Compound & Space group & System & Method & Remark & Formation energy [eV/atom] \\
\hline
HfTa3Cr2C6 & C2 & spins ferromagnetic & DFT (PBE) & doubtful: it includes the strain energy of another functional's geometry & -0.4 \\
Na6SbAsO8 & P23 & - & DFT (PBEsol) & - & -1.6 \\